Simulation summary

| compound | symmetry | measured | functional | result |
|---|---|---|---|---|
| Nb3VN5 | Cm | - | r2SCAN | unit-cell parameter a 9.594 Å; lattice parameter b 4.218 Å; c lattice constant 6.774 Å; density 6.825 g/cc; average distance from each atom to its closest neighbor 2.056 Å; cell angle beta (conventional cell) 134.8 deg |
| cotunnite (PbCl2) | - | band gap = 4.86 eV (orthorhombic, 5 K, from n=1 and n=2 excitons, assumed hydrogenic, exciton series) | DD-RSH-CAM | calculated band gap 5.47 eV |
| ZnInBiTe | R3m | - | PET-OMAD-S (machine-learned potential) | enthalpy of formation -0.11 eV/atom |
| Co2Pd7 | P-31m | - | PBEsol | density 11.53 g/cc; average distance from each atom to its closest neighbor 2.631 Å; unit-cell parameter a 4.682 Å; c lattice constant 6.548 Å; average Pd-site bond length (12 nearest neighbors) 2.701 Å |